Relaxed structures from a DFT study of NiCl adsorbed on Ni/Si-terminated NiSi(111) precovered with 5.2 CH3 per nm²

They can include metastable forms and reference structures, such as a clean host or a free molecule. Learned potentials proposed many of the starting structures, and made any amorphous part.

A slab (C6ClH18Ni43Si48), relaxed in rev-vdW-DF2 with the first 51 atoms held:
116
Lattice="12.2077 0 0 -3.6401 9.4845 0 0 0 25" pbc="T T F"
Si 10.925 0.632 6
Si 5.643 3.794 6
Si 0.36 6.955 6
Ni 10.224 2.833 6.214
Ni 4.942 5.995 6.214
Ni -0.341 9.156 6.214
Si 5.426 0.475 6.349
Si 0.144 3.637 6.349
Si 7.069 6.798 6.349
Si 1.746 1.488 6.425
Si 8.671 4.65 6.425
Si 3.389 7.811 6.425
Ni 3.874 2.291 6.56
Ni -1.409 5.453 6.56
Ni 5.516 8.614 6.56
Si 8.455 1.331 6.774
Si 3.172 4.492 6.774
Si -2.11 7.654 6.774
Ni 6.365 2.25 7.511
Ni 1.083 5.412 7.511
Ni 8.008 8.573 7.511
Ni -0.119 1.743 7.78
Ni 6.806 4.905 7.78
Ni 1.523 8.066 7.78
Si 9.998 2.662 8.517
Si 4.716 5.824 8.517
Si -0.567 8.985 8.517
Ni 2.372 1.702 8.731
Ni 9.297 4.863 8.731
Ni 4.015 8.025 8.731
Si 6.102 0.357 8.942
Si 4.499 2.505 8.866
Si 0.82 3.518 8.942
Si -0.783 5.667 8.866
Si 7.745 6.68 8.942
Si 6.142 8.828 8.866
Ni 8.229 1.16 9.077
Ni 2.947 4.321 9.077
Ni -2.336 7.483 9.077
Si 0.603 0.2 9.291
Si 7.528 3.361 9.291
Si 2.246 6.522 9.291
Ni 10.721 1.119 10.028
Ni 5.438 4.28 10.028
Ni 0.156 7.441 10.028
Ni 4.236 0.612 10.296
Ni -1.046 3.773 10.296
Ni 5.879 6.934 10.296
Si 2.147 1.531 11.033
Si 9.072 4.692 11.033
Si 3.789 7.854 11.033
Ni 6.716 0.575 11.232
Ni 1.429 3.734 11.218
Ni 8.354 6.911 11.258
Si 8.862 1.368 11.445
Si 3.576 4.516 11.445
Si -1.696 7.705 11.44
Si 6.783 8.717 11.401
Ni 0.378 0.011 11.528
Si 5.16 2.386 11.456
Ni 7.32 3.165 11.531
Si -0.134 5.561 11.456
Ni 2.025 6.326 11.543
Si 6.614 5.375 11.746
Si -0.323 2.227 11.802
Si 1.321 8.545 11.76
Ni 9.754 3.105 12.727
Ni 4.441 6.267 12.706
Ni -0.829 9.464 12.719
Ni -2.001 5.827 12.846
Ni 4.927 8.957 12.824
Ni 3.306 2.654 12.858
Si 6.523 0.268 13.589
Ni 5.803 2.535 13.625
Si 1.25 3.585 13.564
Si 8.146 6.58 13.619
Ni 7.341 8.801 13.585
Ni 0.468 5.74 13.656
Si 7.844 3.45 13.828
Si 2.539 6.613 13.85
Si -2.803 9.418 13.818
Ni 6.375 5.079 13.905
Ni 1.085 8.267 13.917
Ni -0.516 1.917 13.994
Si 9.531 1.106 14.174
Si 4.253 4.285 14.213
Si -1.178 4.227 14.331
Si 5.761 7.321 14.318
Si -1.064 7.471 14.259
Si 4.226 1.045 14.394
Ni 1.928 1.681 14.646
C 8.96 1.204 16.008
C 3.719 4.399 16.059
C -1.504 7.62 16.125
H 8.13 0.508 16.186
H 2.778 3.863 16.249
C -1.599 4.343 16.178
C 5.514 7.355 16.204
C 4.299 0.999 16.326
Cl 0.464 1.769 16.281
H 8.621 2.211 16.288
H 9.725 4.983 16.314
H -2.52 7.258 16.338
H 3.586 5.44 16.38
H -1.45 8.67 16.442
H 4.487 7.643 16.475
H 5.17 1.598 16.633
H 10.409 3.355 16.605
H 5.725 6.365 16.634
H 6.214 8.077 16.648
H 0.817 9.443 16.649
H 9.81 0.929 16.652
H 4.516 3.949 16.672
H -0.753 4.779 16.727
H -0.783 7.037 16.718
H 3.406 1.388 16.836

A slab (C6ClH18Ni43Si48), relaxed in rev-vdW-DF2 with the first 51 atoms held:
116
Lattice="12.2077 0 0 -3.6401 9.4845 0 0 0 25" pbc="T T F"
Si 10.925 0.632 6
Si 5.643 3.794 6
Si 0.36 6.955 6
Ni 10.224 2.833 6.214
Ni 4.942 5.995 6.214
Ni -0.341 9.156 6.214
Si 5.426 0.475 6.349
Si 0.144 3.637 6.349
Si 7.069 6.798 6.349
Si 1.746 1.488 6.425
Si 8.671 4.65 6.425
Si 3.389 7.811 6.425
Ni 3.874 2.291 6.56
Ni -1.409 5.453 6.56
Ni 5.516 8.614 6.56
Si 8.455 1.331 6.774
Si 3.172 4.492 6.774
Si -2.11 7.654 6.774
Ni 6.365 2.25 7.511
Ni 1.083 5.412 7.511
Ni 8.008 8.573 7.511
Ni -0.119 1.743 7.78
Ni 6.806 4.905 7.78
Ni 1.523 8.066 7.78
Si 9.998 2.662 8.517
Si 4.716 5.824 8.517
Si -0.567 8.985 8.517
Ni 2.372 1.702 8.731
Ni 9.297 4.863 8.731
Ni 4.015 8.025 8.731
Si 6.102 0.357 8.942
Si 4.499 2.505 8.866
Si 0.82 3.518 8.942
Si -0.783 5.667 8.866
Si 7.745 6.68 8.942
Si 6.142 8.828 8.866
Ni 8.229 1.16 9.077
Ni 2.947 4.321 9.077
Ni -2.336 7.483 9.077
Si 0.603 0.2 9.291
Si 7.528 3.361 9.291
Si 2.246 6.522 9.291
Ni 10.721 1.119 10.028
Ni 5.438 4.28 10.028
Ni 0.156 7.441 10.028
Ni 4.236 0.612 10.296
Ni -1.046 3.773 10.296
Ni 5.879 6.934 10.296
Si 2.147 1.531 11.033
Si 9.072 4.692 11.033
Si 3.789 7.854 11.033
Ni 6.712 0.582 11.243
Ni 8.366 6.891 11.214
Ni 1.423 3.751 11.272
Si 8.857 1.357 11.426
Si 5.15 2.397 11.449
Si 3.575 4.532 11.444
Si -0.125 5.559 11.398
Si -1.701 7.697 11.437
Ni 0.397 0.008 11.539
Si 6.825 8.707 11.456
Ni 7.314 3.186 11.571
Ni 2.038 6.364 11.583
Si 6.608 5.394 11.749
Si -0.312 2.222 11.767
Si 1.309 8.553 11.764
Ni 9.765 3.154 12.611
Ni -0.844 9.438 12.735
Ni 3.272 2.648 12.85
Ni -1.991 5.807 12.81
Ni 4.433 6.266 12.761
Ni 4.925 8.892 12.816
Si 6.504 0.328 13.579
Ni 5.748 2.547 13.628
Si 1.232 3.447 13.648
Ni 0.461 5.653 13.569
Si 8.182 6.623 13.587
Ni 7.41 8.884 13.644
Si 0.891 0.302 13.845
Ni -0.582 1.949 13.944
Si 7.872 3.322 13.917
Ni 6.43 5.045 13.893
Ni 1.125 8.233 13.928
Si 9.495 1.171 13.992
Si 2.534 6.435 13.989
Si 4.252 4.285 14.214
Si -1.054 7.431 14.153
Si 4.111 1.044 14.33
Si -1.173 4.202 14.304
Si 5.864 7.303 14.329
Ni 7.64 1.464 15.185
C 2.273 7.3 15.716
H 1.473 8.102 15.777
C -1.576 7.491 16.003
C 3.821 4.351 16.085
H 3.171 7.787 16.116
C 3.786 1.078 16.201
C -1.57 4.135 16.162
H -2.458 6.86 16.176
C 5.818 7.452 16.221
H 2.809 3.974 16.291
H -1.821 8.509 16.331
H 2.875 1.654 16.421
H 9.651 4.579 16.369
H 1.901 6.521 16.4
H 10.612 3.091 16.51
H 3.896 5.369 16.482
H 5.244 8.338 16.536
H 3.658 0.067 16.608
H 4.552 3.728 16.622
H -0.752 7.113 16.631
H 6.858 7.593 16.554
H 4.643 1.533 16.717
H -0.806 4.676 16.74
H 5.421 6.562 16.726
Cl 7.423 0.957 17.24

A slab (C6ClH18Ni43Si48), relaxed in rev-vdW-DF2 with the first 51 atoms held:
116
Lattice="12.2077 0 0 -3.6401 9.4845 0 0 0 25" pbc="T T F"
Si 10.925 0.632 6
Si 5.643 3.794 6
Si 0.36 6.955 6
Ni 10.224 2.833 6.214
Ni 4.942 5.995 6.214
Ni -0.341 9.156 6.214
Si 5.426 0.475 6.349
Si 0.144 3.637 6.349
Si 7.069 6.798 6.349
Si 1.746 1.488 6.425
Si 8.671 4.65 6.425
Si 3.389 7.811 6.425
Ni 3.874 2.291 6.56
Ni -1.409 5.453 6.56
Ni 5.516 8.614 6.56
Si 8.455 1.331 6.774
Si 3.172 4.492 6.774
Si -2.11 7.654 6.774
Ni 6.365 2.25 7.511
Ni 1.083 5.412 7.511
Ni 8.008 8.573 7.511
Ni -0.119 1.743 7.78
Ni 6.806 4.905 7.78
Ni 1.523 8.066 7.78
Si 9.998 2.662 8.517
Si 4.716 5.824 8.517
Si -0.567 8.985 8.517
Ni 2.372 1.702 8.731
Ni 9.297 4.863 8.731
Ni 4.015 8.025 8.731
Si 6.102 0.357 8.942
Si 4.499 2.505 8.866
Si 0.82 3.518 8.942
Si -0.783 5.667 8.866
Si 7.745 6.68 8.942
Si 6.142 8.828 8.866
Ni 8.229 1.16 9.077
Ni 2.947 4.321 9.077
Ni -2.336 7.483 9.077
Si 0.603 0.2 9.291
Si 7.528 3.361 9.291
Si 2.246 6.522 9.291
Ni 10.721 1.119 10.028
Ni 5.438 4.28 10.028
Ni 0.156 7.441 10.028
Ni 4.236 0.612 10.296
Ni -1.046 3.773 10.296
Ni 5.879 6.934 10.296
Si 2.147 1.531 11.033
Si 9.072 4.692 11.033
Si 3.789 7.854 11.033
Ni 1.427 3.733 11.244
Ni 8.377 6.905 11.172
Ni 6.705 0.586 11.28
Si 8.855 1.388 11.426
Si 5.166 2.4 11.426
Si -1.697 7.678 11.442
Ni 0.395 0.002 11.54
Si 3.579 4.519 11.451
Si -0.127 5.547 11.462
Ni 2.038 6.318 11.537
Si 6.82 8.713 11.452
Ni 7.327 3.225 11.633
Si 1.312 8.526 11.741
Si -0.329 2.221 11.767
Si 6.621 5.413 11.752
Ni 9.732 3.177 12.685
Ni 4.459 6.26 12.736
Ni -0.853 9.439 12.706
Ni 3.282 2.633 12.838
Ni 4.931 8.908 12.803
Ni -2.008 5.809 12.863
Si 8.187 6.739 13.503
Si 6.453 0.18 13.606
Ni 5.767 2.468 13.598
Si 1.234 3.447 13.613
Ni 0.499 5.704 13.642
Ni 7.404 8.912 13.655
Si 0.897 0.335 13.836
Si 2.547 6.617 13.843
Ni -0.582 1.959 13.941
Ni 6.452 5.066 13.901
Ni 1.045 8.23 13.903
Si 9.504 1.175 13.988
Si 7.868 3.229 14.083
Si 4.288 4.256 14.161
Si -1.08 7.438 14.205
Si 4.109 1.021 14.324
Si -1.113 4.215 14.333
Si 5.817 7.341 14.319
Ni 7.628 1.225 15.174
C 7.674 4.381 15.663
H 6.782 5.083 15.71
H 8.555 4.986 15.894
C 3.81 4.388 16.014
C -1.651 7.583 16.036
C 3.816 1.038 16.198
H 2.851 3.896 16.225
C -1.273 4.066 16.226
H -2.592 7.043 16.208
C 5.521 7.521 16.185
H 3.739 5.434 16.338
H -1.807 8.627 16.339
H 2.812 1.415 16.446
H 4.449 7.672 16.388
H 10.254 3.249 16.512
H 7.456 3.671 16.478
H 3.929 0.026 16.612
H -0.274 3.836 16.627
H 4.594 3.896 16.612
H 6.044 8.416 16.551
H 4.574 1.668 16.681
H -1.617 4.995 16.701
H -0.864 7.156 16.678
H 5.87 6.652 16.761
Cl 7.492 1.045 17.287

A slab (C6ClH18Ni43Si48), relaxed in rev-vdW-DF2 with the first 51 atoms held:
116
Lattice="12.2077 0 0 -3.6401 9.4845 0 0 0 25" pbc="T T F"
Si 10.925 0.632 6
Si 5.643 3.794 6
Si 0.36 6.955 6
Ni 10.224 2.833 6.214
Ni 4.942 5.995 6.214
Ni -0.341 9.156 6.214
Si 5.426 0.475 6.349
Si 0.144 3.637 6.349
Si 7.069 6.798 6.349
Si 1.746 1.488 6.425
Si 8.671 4.65 6.425
Si 3.389 7.811 6.425
Ni 3.874 2.291 6.56
Ni -1.409 5.453 6.56
Ni 5.516 8.614 6.56
Si 8.455 1.331 6.774
Si 3.172 4.492 6.774
Si -2.11 7.654 6.774
Ni 6.365 2.25 7.511
Ni 1.083 5.412 7.511
Ni 8.008 8.573 7.511
Ni -0.119 1.743 7.78
Ni 6.806 4.905 7.78
Ni 1.523 8.066 7.78
Si 9.998 2.662 8.517
Si 4.716 5.824 8.517
Si -0.567 8.985 8.517
Ni 2.372 1.702 8.731
Ni 9.297 4.863 8.731
Ni 4.015 8.025 8.731
Si 6.102 0.357 8.942
Si 4.499 2.505 8.866
Si 0.82 3.518 8.942
Si -0.783 5.667 8.866
Si 7.745 6.68 8.942
Si 6.142 8.828 8.866
Ni 8.229 1.16 9.077
Ni 2.947 4.321 9.077
Ni -2.336 7.483 9.077
Si 0.603 0.2 9.291
Si 7.528 3.361 9.291
Si 2.246 6.522 9.291
Ni 10.721 1.119 10.028
Ni 5.438 4.28 10.028
Ni 0.156 7.441 10.028
Ni 4.236 0.612 10.296
Ni -1.046 3.773 10.296
Ni 5.879 6.934 10.296
Si 2.147 1.531 11.033
Si 9.072 4.692 11.033
Si 3.789 7.854 11.033
Ni 6.733 0.579 11.187
Ni 1.428 3.751 11.257
Ni 8.35 6.904 11.27
Si 8.86 1.371 11.443
Si 3.582 4.536 11.429
Si -0.127 5.569 11.398
Si -1.704 7.71 11.436
Si 6.779 8.712 11.406
Ni 0.374 0.014 11.532
Si 5.173 2.383 11.463
Ni 7.311 3.174 11.539
Ni 2.035 6.386 11.633
Si -0.325 2.225 11.797
Si 6.58 5.377 11.762
Si 1.329 8.576 11.769
Ni 9.75 3.098 12.726
Ni 4.459 6.327 12.653
Ni -0.807 9.443 12.737
Ni 3.299 2.601 12.821
Ni -1.994 5.807 12.819
Ni 4.922 8.959 12.85
Si 6.552 0.377 13.522
Si 1.264 3.554 13.607
Ni 0.437 5.673 13.581
Si 8.161 6.562 13.621
Ni 7.362 8.796 13.58
Ni 5.766 2.578 13.666
Si 7.837 3.438 13.834
Si -2.777 9.393 13.826
Ni 6.357 5.078 13.931
Ni 1.197 8.177 13.916
Ni -0.497 1.883 13.988
Si 4.194 4.369 14.011
Si 2.562 6.217 14.089
Si 9.54 1.106 14.173
Si -1.022 7.443 14.215
Si -1.175 4.194 14.317
Si 5.799 7.322 14.316
Si 4.243 0.995 14.379
Ni 1.95 1.662 14.671
C 2.362 7.216 15.742
H 1.56 8.014 15.77
C 8.995 1.201 16.015
C -1.433 7.546 16.093
H 3.282 7.7 16.083
H 8.09 0.597 16.174
C -1.577 4.297 16.17
C 5.697 7.211 16.22
C 4.301 1.132 16.301
Cl 0.534 1.667 16.338
H 8.773 2.226 16.336
H 9.664 4.802 16.317
H -2.379 7.034 16.318
H -1.543 8.592 16.409
H 5.116 6.332 16.538
H 2.012 6.48 16.486
H 9.814 0.809 16.64
H 5.345 0.95 16.608
H 4.033 2.152 16.619
H 10.591 3.3 16.619
H 6.726 7.095 16.595
H -0.795 4.865 16.693
H -0.632 7.08 16.687
H 5.273 8.112 16.684
H 3.649 0.418 16.821

A slab (C6ClH18Ni43Si48), relaxed in rev-vdW-DF2 with the first 51 atoms held:
116
Lattice="12.2077 0 0 -3.6401 9.4845 0 0 0 25" pbc="T T F"
Si 10.925 0.632 6
Si 5.643 3.794 6
Si 0.36 6.955 6
Ni 10.224 2.833 6.214
Ni 4.942 5.995 6.214
Ni -0.341 9.156 6.214
Si 5.426 0.475 6.349
Si 0.144 3.637 6.349
Si 7.069 6.798 6.349
Si 1.746 1.488 6.425
Si 8.671 4.65 6.425
Si 3.389 7.811 6.425
Ni 3.874 2.291 6.56
Ni -1.409 5.453 6.56
Ni 5.516 8.614 6.56
Si 8.455 1.331 6.774
Si 3.172 4.492 6.774
Si -2.11 7.654 6.774
Ni 6.365 2.25 7.511
Ni 1.083 5.412 7.511
Ni 8.008 8.573 7.511
Ni -0.119 1.743 7.78
Ni 6.806 4.905 7.78
Ni 1.523 8.066 7.78
Si 9.998 2.662 8.517
Si 4.716 5.824 8.517
Si -0.567 8.985 8.517
Ni 2.372 1.702 8.731
Ni 9.297 4.863 8.731
Ni 4.015 8.025 8.731
Si 6.102 0.357 8.942
Si 4.499 2.505 8.866
Si 0.82 3.518 8.942
Si -0.783 5.667 8.866
Si 7.745 6.68 8.942
Si 6.142 8.828 8.866
Ni 8.229 1.16 9.077
Ni 2.947 4.321 9.077
Ni -2.336 7.483 9.077
Si 0.603 0.2 9.291
Si 7.528 3.361 9.291
Si 2.246 6.522 9.291
Ni 10.721 1.119 10.028
Ni 5.438 4.28 10.028
Ni 0.156 7.441 10.028
Ni 4.236 0.612 10.296
Ni -1.046 3.773 10.296
Ni 5.879 6.934 10.296
Si 2.147 1.531 11.033
Si 9.072 4.692 11.033
Si 3.789 7.854 11.033
Ni 6.711 0.577 11.236
Ni 1.443 3.745 11.213
Ni 8.356 6.915 11.275
Si 8.86 1.381 11.431
Si 5.159 2.396 11.448
Si 3.578 4.51 11.438
Si -0.127 5.556 11.416
Si -1.703 7.699 11.435
Si 6.817 8.723 11.391
Ni 7.317 3.177 11.534
Ni 0.407 0.047 11.584
Ni 2.032 6.337 11.557
Si -0.307 2.239 11.749
Si 1.321 8.547 11.749
Si 6.614 5.385 11.767
Ni 9.746 3.111 12.719
Ni 4.439 6.251 12.676
Ni -1.976 5.79 12.837
Ni 4.979 8.979 12.78
Ni -0.814 9.419 12.753
Ni 3.296 2.613 12.874
Si 1.271 3.496 13.547
Si 6.564 0.357 13.605
Ni 5.791 2.554 13.619
Ni 0.447 5.663 13.596
Si 8.213 6.561 13.646
Ni 7.432 8.787 13.568
Si 7.838 3.434 13.847
Ni -0.479 1.881 13.896
Ni 6.371 5.088 13.932
Si 2.505 6.295 13.939
Ni 1.193 8.177 13.902
Si 0.931 0.099 13.986
Si 9.559 1.119 14.144
Si 5.86 7.314 14.225
Si -0.998 7.443 14.171
Si 4.237 0.979 14.309
Si -1.125 4.154 14.311
Si 4.228 4.253 14.256
Ni 3.663 8.007 14.669
C 0.662 0.963 15.718
H -0.159 1.738 15.765
C 9.062 1.268 15.998
H 1.56 1.46 16.102
C 3.778 4.273 16.125
C -1.394 7.526 16.054
H 8.091 0.795 16.197
C 4.25 0.945 16.222
C -1.359 4.237 16.202
H 8.994 2.321 16.298
H 2.783 3.832 16.294
H -2.399 7.137 16.276
H 0.31 0.18 16.408
Cl 5.219 7.479 16.367
H -1.324 8.548 16.442
H 5.192 1.417 16.541
H 9.917 4.763 16.46
H 3.783 5.296 16.52
H 9.819 0.767 16.622
H -0.514 4.787 16.64
H -0.651 6.916 16.587
H 0.612 9.397 16.596
H 3.421 1.493 16.689
H 10.818 3.242 16.665
H 4.532 3.693 16.677

A slab (C6H18Ni42Si48), relaxed in rev-vdW-DF2 with the first 51 atoms held:
114
Lattice="12.2077 0 0 -3.6401 9.4845 0 0 0 25" pbc="T T F"
Si 10.925 0.632 6
Si 5.643 3.794 6
Si 0.36 6.955 6
Ni 10.224 2.833 6.214
Ni 4.942 5.995 6.214
Ni -0.341 9.156 6.214
Si 5.426 0.475 6.349
Si 0.144 3.637 6.349
Si 7.069 6.798 6.349
Si 1.746 1.488 6.425
Si 8.671 4.65 6.425
Si 3.389 7.811 6.425
Ni 3.874 2.291 6.56
Ni -1.409 5.453 6.56
Ni 5.516 8.614 6.56
Si 8.455 1.331 6.774
Si 3.172 4.492 6.774
Si -2.11 7.654 6.774
Ni 6.365 2.25 7.511
Ni 1.083 5.412 7.511
Ni 8.008 8.573 7.511
Ni -0.119 1.743 7.78
Ni 6.806 4.905 7.78
Ni 1.523 8.066 7.78
Si 9.998 2.662 8.517
Si 4.716 5.824 8.517
Si -0.567 8.985 8.517
Ni 2.372 1.702 8.731
Ni 9.297 4.863 8.731
Ni 4.015 8.025 8.731
Si 6.102 0.357 8.942
Si 4.499 2.505 8.866
Si 0.82 3.518 8.942
Si -0.783 5.667 8.866
Si 7.745 6.68 8.942
Si 6.142 8.828 8.866
Ni 8.229 1.16 9.077
Ni 2.947 4.321 9.077
Ni -2.336 7.483 9.077
Si 0.603 0.2 9.291
Si 7.528 3.361 9.291
Si 2.246 6.522 9.291
Ni 10.721 1.119 10.028
Ni 5.438 4.28 10.028
Ni 0.156 7.441 10.028
Ni 4.236 0.612 10.296
Ni -1.046 3.773 10.296
Ni 5.879 6.934 10.296
Si 2.147 1.531 11.033
Si 9.072 4.692 11.033
Si 3.789 7.854 11.033
Ni 6.71 0.576 11.237
Ni 1.428 3.738 11.238
Ni 8.353 6.899 11.237
Si 8.865 1.355 11.449
Si 3.582 4.516 11.449
Si -1.7 7.678 11.449
Si 5.158 2.392 11.452
Ni 7.32 3.156 11.532
Si -0.125 5.553 11.452
Ni 2.038 6.318 11.532
Si 6.8 8.715 11.452
Ni -3.245 9.479 11.532
Si -0.307 2.215 11.751
Si 6.618 5.377 11.751
Si 1.335 8.538 11.751
Ni 9.729 3.118 12.708
Ni 4.447 6.279 12.707
Ni -0.836 9.441 12.708
Ni 3.283 2.642 12.848
Ni -2 5.804 12.848
Ni 4.925 8.965 12.848
Si 6.509 0.276 13.61
Ni 5.783 2.537 13.632
Si 1.226 3.437 13.61
Ni 0.5 5.699 13.631
Si 8.151 6.6 13.609
Ni 7.424 8.86 13.631
Si 0.898 0.314 13.824
Si 7.824 3.476 13.824
Si 2.541 6.636 13.824
Ni -0.57 1.94 13.909
Ni 6.356 5.102 13.909
Ni 1.074 8.262 13.909
Si 9.515 1.116 14.191
Si 4.233 4.278 14.191
Si -1.05 7.439 14.191
Si 4.16 1.038 14.316
Si -1.124 4.2 14.316
Si 5.801 7.362 14.316
C 8.943 1.254 16.025
C 3.663 4.414 16.026
C -1.62 7.575 16.025
H 8.035 0.663 16.206
C 3.873 1.047 16.199
H 2.754 3.824 16.207
C -1.409 4.209 16.199
H -2.527 6.983 16.207
C 5.515 7.371 16.199
H 8.736 2.293 16.314
H 3.459 5.452 16.317
H -1.828 8.613 16.316
H 2.852 1.38 16.444
H 9.778 4.539 16.446
H 4.494 7.702 16.444
H 4.023 0.042 16.619
H 10.952 3.204 16.619
H 5.667 6.366 16.618
H 9.751 0.872 16.67
H 4.591 1.729 16.676
H 4.471 4.029 16.668
H -0.692 4.892 16.676
H -0.81 7.194 16.668
H 6.232 8.054 16.675
